Computed values

formula & symmetry & method & shear modulus [GPa] & Young's modulus of elasticity [GPa] & Poisson's ratio σ & density ρ [g/cm3] & B [GPa] & universal anisotropy factor AU \\
\hline
Ca6Au3Ge5 & Cm & DFT-r2SCAN & 35.1 & 88.1 & 0.25 & 6.05 & 59.3 & 0.11 \\